Computed values

At the r²SCAN level, the MnFe4CoRh2 (112) surface (P4/nmm, no. 129) shows a surface energy of 2.46 J/m2.

According to r²SCAN, the CoNi (001) surface (Pbcm, no. 57) has a surface energy of 2.22 J/m2.

At the r²SCAN level, the (10-12) surface of MgZr3N (P3m1) shows a surface energy of 1.38 J/m2.

At the r²SCAN level, the NbW9 (10-11) surface (R-3m, no. 166) shows a surface energy of 3.74 J/m2.

At the r²SCAN level, the CaErIr2 (201) surface (P4/mmm, no. 123) shows a surface energy of 1.59 J/m2.

According to r²SCAN, the Ta4Ga2N (103) surface (P4/mmm, no. 123) has a surface energy of 1.69 J/m2.

According to r²SCAN, the CsK2YNb2O8 (01-12) surface (P3m1, no. 156) (remark: perhaps lowered by a distortion) has a surface energy of 0.59 J/m2.

According to r²SCAN, the Zr2Ta2GaB6 (10-14) surface (P3m1, no. 156) has a surface energy of 2.39 J/m2.

At the r²SCAN level, the (110) surface of BeZnGa4SnGeP8 (P-421m) (remark: may be polar) shows a surface energy of 1.07 J/m2.

According to PBEsol, the (151) surface of Cr5B6 (Cmmm) (no spin) has a surface energy of 3.12 J/m2.

At the r²SCAN level, the (101) surface of Zr3Re3OsBe2 (P4322) shows a surface energy of 2.68 J/m2.

According to r²SCAN, the (211) surface of Y2InGe2 (P4/mbm) has a surface energy of 0.88 J/m2.

According to r²SCAN, the Y3CoNi2Al3 (10-10) surface (P-62m, no. 189) (spin-paired calculation) has a surface energy of 1.49 J/m2.

At the r²SCAN level, the ordered Ba0.75Sr0.25O (210) surface (Pm-3m, no. 221) shows a surface energy of 0.63 J/m2.

At the r²SCAN level, the (211) surface of ZnGa6GeP8 (P-42m) shows a surface energy of 1.02 J/m2.

At the r²SCAN level, the YMgPt (11-20) surface (P-62m, no. 189) shows a surface energy of 1.11 J/m2.